With r²SCAN, we obtain for intermetallic BaAgAu [#187] a unscreened plasma energy of free electrons of 3.94 eV, a least unscreened plasma energy over polarisations of 3.06 eV, a lowest plasmon of 7.32 eV, a plasmonic quality −ε1/ε2 at 633 nm of 0.41, a sunlight absorbed by an opaque piece of 47 % and a daylight through a 10 nm film of 36 %.